Simulation summary

formula & symmetry & case & measured & functional & remark & result \\
\hline
vysotskite (PdS) & - & Nd substituting for Pd, Wyckoff position 4j (0.47, 0.26, 0), chemical potential limit giving the lowest defect formation energy & - & r²SCAN with HSE06 band edges & - & formation energy with the Fermi level at midgap 0.83 eV \\
zinc-blende GaAs & F-43m & complex of an As-on-Ga antisite and Mg substituting for Ga & - & HSE & - & association energy for As_Ga (q = +2) + Mg_Ga (q = -1) ⇌ (As_Ga-Mg_Ga) (q = +1) (isolated defects minus complex) 0.56 eV; association energy for As_Ga (q = +1) + Mg_Ga (q = -1) ⇌ (As_Ga-Mg_Ga) (q = 0) (isolated defects minus complex) 0.31 eV; association energy for As_Ga (q = 0) + Mg_Ga (q = -1) ⇌ (As_Ga-Mg_Ga) (q = -1) (isolated defects minus complex) 0.07 eV \\
Ni3VTe2Se2(110) surface & Cmm2 & a half layer of Ni termination above Te & - & r²SCAN & - & work function Φ 4.9 eV \\
Ga2O3 & Pbcn & Si substituting for Ga & Ga2O3 (β, C2/m): defect level below the conduction band = 31 meV, or 0.031 eV (single crystal, for Si, donor, donor density 1.4e17 cm-3, EFG bulk, temperature-dependent Hall effect), defect level below the conduction band = 30 meV, or 0.03 eV (for Si, donor, Ga site, temperature-dependent Hall effect) & r²SCAN with HSE06 band edges & - & (+/0) charge transition level above the VBM 4.28 eV; (+/0) charge transition level below the CBM 0.01 eV \\
YVO4 & I41/amd & interstitial V & - & r²SCAN with HSE06 band edges & further charges may be stable & number of unpaired electrons (q = +5) 0.00; number of unpaired electrons (q = +4) 1; number of unpaired electrons (q = +3) 2; number of unpaired electrons (q = +2) 3; number of unpaired electrons (q = +1) 2 \\
zinc-blende BAs & F-43m & interstitial C (C_i) diffusion, charge state -2 & - & HSE & - & migration barrier at least along [0 0 1] 1.44 eV \\
orthorhombic perovskite YScO3 & - & Zr substituting for Y & - & HSE & - & (+/0) charge transition level above the VBM 5.06 eV; (+/0) charge transition level below the CBM 1.27 eV; (0/-) charge transition level above the VBM 5.46 eV; (0/-) charge transition level below the CBM 0.87 eV; (-/2-) charge transition level above the VBM 5.82 eV; (-/2-) charge transition level below the CBM 0.51 eV \\
Rb2NaAl6F21 & C2 & Al-on-Na antisite & - & r²SCAN with HSE06 band edges & further charges may be stable; By its imaginary polar vibration the perfect crystal would distort at 0 K, and these numbers are for the undistorted form & ZPL for capture of a valence-band hole (initial charge state 0) 7.22 eV; E_rel (h⁺ capture at q = 0) 2.35 eV; mean phonon energy ħω for hole capture at q = 0 49 meV; lower limit of the Huang-Rhys parameter for hole capture at q = 0 48.4; ΔE_b (classical, nonradiative hole capture, q = 0) 2.53 eV; luminescence band maximum for radiative capture of a hole by the defect with charge 0 4.87 eV \\
Ge(SO3)2 & P2_1/c & Al substituting for Ge & - & DD-RSH-CAM & - & (0/-) charge transition level above the VBM 2.70 eV; (0/-) charge transition level below the CBM 4.57 eV \\
CuAlP2S6 & R3 & - & - & r²SCAN+rVV10 & - & E_exf per unit area 18.3 meV/Å^2; layer exfoliation energy (ΔE_exf) 56 meV/atom; vacuum level difference between the two sides of the monolayer 0.64 eV; vertical distance between the top and bottom atoms of a layer 3.21 Å \\
C2H10N2O6P2Zn2 & P2_1/c & F substituting for O, atomic position 4e: 0.43, 0.73, 0.2 & - & HSE & - & (+/-) charge transition level above the VBM 4.21 eV; (+/-) charge transition level below the CBM 2.88 eV \\
Hf2TiS6 & C2/m & interstitial Hf, in the growth regime where the defect forms most readily & - & r²SCAN+rVV10 with HSE06 band edges & further charges may be stable & defect formation energy of the +4 charge state for E_F at the valence band edge -4.97 eV; defect formation energy of the +3 charge state for E_F at the valence band edge -3.75 eV; defect formation energy of the +2 charge state for E_F at the valence band edge -2.48 eV; defect formation energy of the +1 charge state for E_F at the valence band edge -1.19 eV; defect formation energy of the 0 charge state for E_F at the valence band edge 0.11 eV \\